DFT results

With harmonic transition-state theory on rev-vdW-DF2, we obtain for the reaction NiCp(NO)* + H* → Ni(NO)* + CpH* on Ni-terminated δ-Ni2Si(100) (axes b < a < c) precovered with 7.6 H per nm² (surface cell area 1.05 nm²) (remark: this method missed its lab check on clean surfaces' barriers; the layer rearranges into a higher form than its reference, and a lower one may exist; the surface itself rearranges; the barrier may be too low, as DFT didn't follow the whole path; DFT didn't follow the whole path; may be too fast, as any rise to the separated fragments isn't counted) a base-10 logarithm of the per-site forward rate constant in s⁻¹ at 200 °C and unit coverages of 4.8, a base-10 logarithm of the per-site forward rate constant in s⁻¹ at 300 °C and unit coverages of 6.2 and a base-10 logarithm of the per-site forward rate constant in s⁻¹ at 400 °C and unit coverages of 7.2.
With r2SCAN ΔSCF, we obtain for an In atom (neighbours O at 2.11, 2.15, 2.16, 2.17, 2.18 and 2.32 Å; nearest metal In at 2.95 Å; 2.38 Å from the defect) at interstitial H (charge +1; as a hydroxyl; nearest metals In at 2.4 Å, In at 2.7 Å, In at 2.7 Å, In at 2.8 Å and In at 2.8 Å) in In2O3 in the amorphous phase (remark: not checked against measurements; a learned potential made the glass; without the cell's charged background, about 0.2 eV higher per unit of positive charge) an E_B(In 3d) − ⟨E_B(In 3d, defect-free film)⟩ of -0.09 eV.
Calculations on the second transition state in the aqueous cleavage of the Si-O bond of Si(OH)2F-OSi(OH)3 (a cluster model of SiO2) by acid hydrolysis with H3O⁺ (1 further explicit water, etchant at 1 mol/L, associative path; at this point: H transfer) with B3LYP-D4/C-PCM yield a distance between the central Si and the leaving O of 1.808 Å and an imaginary frequency (absolute value) of 461 cm⁻¹.
Calculations on hexafluoroacetylacetone (enol) adsorbed on bare Ti(0001) (coverage 0.84 per nm², intact) with rev-vdW-DF2 (remark: the program warned about an electronic state; at best metastable, as a reacted form is lower in r2SCAN+rVV10) yield a shortest O-Ti bond length between adsorbate and surface of 2.06 Å.
With GGA-PBEsol, we obtain for the band of the Si-O stretch of OH bonded to Si (mixed with the bend of OH bonded to Si; motion of the slab's own bonds; 8 modes per cell) at the reacting site before the step O-H* + MoCl5 → O-MoCl4* + HCl on hydroxylated (101) face of α-cristobalite SiO2 with 4.9 OH nm⁻² present as single silanols (cell area 1.6 nm²) a mean length of the bonds involved in the stretch of 1.641 Å.
Calculations on a Ga atom (bonded to 5 O; to 4 O without the defect; 3.65 Å from the defect) at interstitial H (charge -1; as a hydroxyl; nearest metals Ga at 2.4 Å, Ga at 2.5 Å, In at 2.6 Å, In at 2.9 Å and Ga at 3.3 Å) in In-Ga-Zn oxide (amorphous, 3:2:1 metal atomic ratio) with r2SCAN meta-GGA (remark: such values missed their lab check; a learned potential made the glass; metals trap two of the electrons, and in HSE06 such forms are almost never as stable as charge +1) yield a ⁷¹Ga quadrupolar coupling constant C_Q of -13.0 MHz and a quadrupolar asymmetry of 0.25.
Calculations on the removal of one surface atom as ZrO2(g) on ZrN (100) surface, bare before adsorption, with 9.5 × 10¹⁴ O atoms/cm² adsorbed (0.84 nm² surface cell) with rev-vdW-DF2//r2SCAN+rVV10 (remark: not checked against measurements; a rebuilt layer, which a real surface needn't reach; an upper bound; the slab may be too thin) yield an energy of removal at the most favourable site found, using surface ligands where any are needed of 9.31 eV.
With r2SCAN with half a core hole, we obtain for an O atom (of a hydroxyl; neighbours Ga at 2.03 Å (which has 5 O), In at 2.26 Å (6 O), Zn at 2.38 Å (5 O); H at 0.968 Å; 0.97 Å from the defect) at interstitial H (charge +1; as a hydroxyl; nearest metals Ga at 2.5 Å, Zn at 2.7 Å, Zn at 2.7 Å, In at 2.8 Å and Zn at 2.8 Å) in amorphous InGaZnO4 cooled from the melt at 3 K/ps (1 eV broadening applied, energy calibrant: measured ZnO peak) (remark: such values missed their lab check; a learned potential made the glass) a rising-edge energy at 0.25 Mb in the O K-edge absorption spectrum of 533.66 eV, an E_centroid (O K-edge XAS, 528–548 eV) of 539.92 eV, an O K-edge NEXAFS peak position (1st of 4) of 536.0 eV, an O K-edge XAS peak position (peak 2 of 4) of 538.1 eV, an O K-edge photoabsorption peak location (no. 3 of 4) of 540.0 eV and a photon energy of the 4th of 4 absorption maxima at the oxygen K edge of 543.3 eV.